DFT results

* reaction Rh(CH2CHCHCH2)(Cp)* → Rh(Cp)* + CH2CHCHCH2* on Rh(211) precovered with 7.3 CO per nm², 1.78 nm² surface supercell: rev-vdW-DF2 (remark: the saddle has no imaginary mode on a rigid slab; a lower path may have been missed) transition-state Rh–C bond length for the bond being broken 3.42 Å, transition-state net Bader charge of the adsorbate 0.65 e, ZPE correction to the forward barrier 0.01 eV
* hydroxyl-covered (0001) face of alpha-Al2O3 with 15.3 bridged OH groups/nm², band of the Mo-F stretch of F bonded to Mo (one mode per cell) at the reacting site after the step O-H* + (O)2MoF4* → (O)3MoF3* + HF (earlier: MoF6 binds at O-H and loses F as HF, then the grafted group loses F as HF to another O-H), 1.4 nm² supercell: r²SCAN+rVV10 (remark: such values missed their lab check in r2SCAN+rVV10; the product may have lower forms; less sure, as it couples to atoms that were held) harmonic frequency 657 1/cm
* amorphous 2:1:2 indium-gallium-zinc oxide, O atom (bonded to 2 In and 1 Zn; 2.92 Å from the defect) at interstitial H (charge -1; as a hydroxyl; nearest metals Zn at 2.4 Å, In at 2.5 Å, Zn at 2.6 Å, Zn at 3.0 Å and In at 3.0 Å): LAK on r²SCAN geometries (remark: such values missed their lab check; a learned potential made the glass; it may ionize in a larger cell; metals trap two of the electrons, and in HSE06 such forms are almost never as stable as charge +1; includes a lasting rearrangement of the glass) ¹⁷O quadrupole coupling C_Q (eQV_zz/h) -2.62 MHz
* gas-phase ligand exchange between VOCl3 and SiH2I2 to form VOCl2I and SiH2ClI: r²SCAN-D4//ωB97X-D3(BJ) (remark: not checked against measurements) singlet TS enthalpy relative to isolated reactants (T = 298 K) 93.2 kJ mol⁻¹